- ordered In0.5Ga0.5S, two-dimensional (2D) nanosheet: PBE+D3(BJ) (remark: doubtful) E_vac − E_VBM 6.19 eV
- MoWRu4Co2 (space group P-6m2), 1 + 1 superlattice: revPBE volume per atom 13.9 Å³ per atom
- 3R-MoSSe: PBE+D3(BJ) unit-cell parameter a 3.217 Å, c-axis length 18.48 Å, calculated density 6.227 g/cm3, mean nearest-neighbour distance 2.444 Å, Se–neighbour distance averaged over the 3 closest atoms 2.523 Å
- SnBiSbS4, two-dimensional (2D) nanosheet, two monolayers stacked with a 180° twist, sulfur above sulfur: DFT (PBE) (remark: doubtful) E_vac − E_VBM 5.77 eV